Compound & System & Method & Remark & Result \\
\hline
the reaction TiBr4* → TiBr3* + Br* on Si-terminated C54-TiSi2(111) precovered with 8.8 Br per nm² & 1.36 nm² cell & rev-vdW-DF2 & the layer has a lower arrangement that the search missed; the barrier may be too high, as the path starts above the reactants' lowest state; the surface itself rearranges; the layer rearranges into a higher form than its reference, and a lower one may exist; the search may have missed a lower arrangement of the layer; may include a further rebuilding of the surface; the layer is metastable; DFT didn't follow the whole path & titanium-bromine distance in the activated complex (bond being broken) 2.45 Å; ν‡ (magnitude of the imaginary frequency, fixed slab) 33 1/cm; transition-state net Bader charge of the adsorbate -0.15 e; ΔE$_{ZPE}$‡ for the forward reaction -0.01 eV \\
dissociative electron ionisation of an isolated GeHF$_{2}$ molecule into GeHF⁺, atomic fluorine and 2 outgoing electrons & - & B2GP-PLYP-D3(BJ)//ωB97X-D3(BJ) & not checked against measurements & thermochemical threshold E$_{th}$(0 K) 13.54 eV \\